Computed values

Within BEEF-vdW, BeCd3Te2Se2 in Cmm2, orthorhombic is found to have an incompressibility of 42 GPa.
Cu2O3 in Fdd2, orthorhombic was studied in PET-OMAD-S (machine-learned potential), where its incompressibility equals 104 GPa.
Within PBEsol, ZrTaPd10 in C2/m, monoclinic is found to have an incompressibility of 205 GPa.
Within PBEsol, BeHg3S4 in I-42m is found to have an incompressibility of 68 GPa.
SrCaSb2O4Cl2 in Amm2, orthorhombic was studied in HISS+SOC, where its incompressibility equals 56 GPa.
RhPdAs in F-43m, cubic was studied in PET-OMat-S (machine-learned potential), where its incompressibility equals 149 GPa.
AgCuAl2 in P6_3mc, hexagonal was studied in MACE-MPA-0 (machine-learned potential), where its incompressibility equals 91 GPa.
Within PBEsol, PtZn2Al in P6_3/mmc, hexagonal is found to have an incompressibility of 137 GPa.
HfNi4 in I4/m was studied in PBEsol, where its incompressibility equals 200 GPa.
MnCo2Sn4 in R-3m, rhombohedral was studied in HSE06, where its incompressibility equals 130 GPa.
Within PET-OMat-S (machine-learned potential), Hg4SSeTe2 in Amm2 is found to have an incompressibility of 38 GPa.
Within PBEsol, Y2SiGe3 in C222_1, orthorhombic is found to have an incompressibility of 80 GPa.
Mg3HfZr2Ir3In3 in Imm2, orthorhombic was studied in PBEsol, where its incompressibility equals 143 GPa.
Zn6S3TeSe2 in C2 was studied in PBEsol, where its incompressibility equals 68 GPa.
Within PBEsol, Sr4SSe3 in P4/mmm, tetragonal is found to have an incompressibility of 47 GPa.
Within PBEsol, CsHSe in Ama2, orthorhombic is found to have an incompressibility of 11 GPa.